Simulation summary

crystal & space group & system & theory & remark & result \\
\hline
uncovered (110) face of molybdenum & - & O atom (in MoO2; bonded to Mo, and to 2 Mo of the surface) of the adsorbed product of the step MoO2Cl* → MoO2* + Cl* (earlier: MoO2Cl2 dissociates at its bond to Cl), coverage 0.89 per nm² & RPBE ΔSCF on r2SCAN+rVV10 geometries & not checked against measurements; the product may have lower forms & core-level O 1s binding-energy shift (relative to O bonded to Mo in gaseous MoO2Cl2, after adding the adsorbate-free surface's work function) -3.51 eV \\
wurtzite AlN & P63mc & In on Al's site, charge 0 & r2SCAN & such values missed their lab check, which had only other elements & initial-state Al 2p binding-energy shift from the perfect crystal (mean over 5 atoms 3.1 Å from the defect's centre, the lower in value of 2 sorts there) -0.06 eV; initial-state Al 2p binding-energy shift from the perfect crystal (mean over 3 atoms 3.1 Å from the defect's centre, the higher in value of 2 sorts there) -0.03 eV; initial-state Al 2p binding-energy shift from the perfect crystal (mean over 4 atoms 3.2 Å from the defect's centre) -0.08 eV; initial-state Al 2p binding-energy shift from the perfect crystal (one atom 5.0 Å from the defect's centre) 0.09 eV \\
layered hexagonal Al$_{0.75}$Sc$_{0.25}$N doped with 8.33 cat% Ga, held flat & - & clamped to the wurtzite phase's (0001) plane at +3% biaxial strain, one quasi-random Al32Sc12Ga4N48 cell & HSE06 on r2SCAN+rVV10 geometries & not checked against measurements & highest filled level relative to the wurtzite film's (aligned at the anions) 0.92 eV; lowest empty level relative to the wurtzite film's (aligned at the anions) -0.27 eV \\
isolated Ag atom on free-standing monolayer 1H-MoS$_{2}$ containing a tilt grain boundary of misorientation angle 21.8° made of 5- and 7-membered rings with Mo-Mo homoelemental bonds & - & - & r2SCAN+rVV10 & not checked against measurements & barrier to pass through the sheet from where it lands 2.76 eV \\